Calculated properties

cubic CuCoAl₂ (space group Fm-3m, #225)
functional: LDA
energy of formation: -0.44 eV/atom

monoclinic GaAl₂BP₄ (space group Cm, #8)
functional: SevenNet-l3i5 (machine-learned potential)
energy of formation: -0.37 eV/atom

trigonal copper zinc silicon selenide (space group P-3m1, #164)
functional: PBE+D3(BJ)
energy of formation: -0.01 eV/atom

NaCl-type mercury telluride, P3121 before optimization
functional: PBEsol
remark: doubtful: the cell's symmetry or starting geometry may have kept it from a lower structure
energy of formation: -0.06 eV/atom
experiment: HgTe (F-43m): formation enthalpy = -33.89 kJ/mol, or -0.1756 eV/atom

Ba4PtO6 (space group R-3c)
functional: SevenNet-l3i5 (machine-learned potential)
energy of formation: -2.11 eV/atom

hexagonal Ti₄AlC₂Sb (space group P-6m2, #187)
functional: PET-MAD-S 1.6 (machine-learned potential)
energy of formation: -0.82 eV/atom

tetragonal ordered Hf₀.₅Ti₁.₅NbN₃ (space group P4/mmm, #123)
functional: rev-vdW-DF2
remark: doubtful: it includes the strain energy of another functional's geometry
energy of formation: -1.64 eV/atom

trigonal Sn₆C₅Ge (space group P3m1, #156)
functional: r2SCAN+rVV10
remark: doubtful: it includes the strain energy of another functional's geometry
energy of formation: 0.71 eV/atom

hexagonal CrNiAs (space group P-62m, #189)
functional: LDA
remark: doubtful: it includes the strain energy of another functional's geometry
energy of formation: -0.10 eV/atom

cubic titanium orthosilicate (space group F-43m, #216)
functional: PBE
energy of formation: -2.93 eV/atom

monoclinic ordered AgAsS₁.₅Te₀.₅Se (space group Cm, #8)
functional: r²SCAN
remark: doubtful: it includes the strain energy of another functional's geometry
energy of formation: 0.00 eV/atom

Na6CTe (space group P-6m2)
functional: PBEsol
energy of formation: 0.21 eV/atom